First-principles data

crystal  symmetry  functional  result
Ba2Ag15Ga2  R-3m  r2SCAN  unscreened plasma energy of free electrons 4.01 eV; least unscreened plasma energy over polarisations 3.63 eV; lowest plasmon 7.54 eV; plasmonic quality −ε1/ε2 at 633 nm 1.3; sunlight absorbed by an opaque piece 25 %; daylight through a 10 nm film 38 %
tungsten dioxide  P42/mnm  HSE06  calculated gap of one spin 4.95 eV
BiGaCl4  C2/c  r2SCAN+rVV10  electrons per atom (filled shells, Cl 3p) 5.4; band centre from the valence band top (filled shells, Cl 3p) -2.43 eV
CsTmMo2O8  P-3m1  r2SCAN  field gradient Vzz (Cs) -4.55 ×10²¹ V/m²; field gradient's asymmetry (Cs) 0.00; quadrupole coupling size (Cs) 0.377 MHz; highest NQR line (Cs) 0.081 MHz; field gradient Vzz (Mo) 1.92 ×10²¹ V/m²; field gradient's asymmetry (Mo) 0.00
Nb5ZnSn3  P63/mcm  r2SCAN  interband ε2 (3 eV) 14; interband ε2 (5 eV) 10
Ta5NbW4  P4/mmm  r2SCAN  permittivity at 633 nm (ε1) -3.0; permittivity at 633 nm (ε2) 16
CaCoTeO5  C2/c  r2SCAN+U  volume 13.1 Å³ per atom
LaAg3Au  P21/m  r2SCAN  unscreened plasma energy of free electrons 3.94 eV; least unscreened plasma energy over polarisations 3.40 eV; lowest plasmon 8.93 eV; plasmonic quality −ε1/ε2 at 633 nm 0.63; sunlight absorbed by an opaque piece 37 %; daylight through a 10 nm film 35 %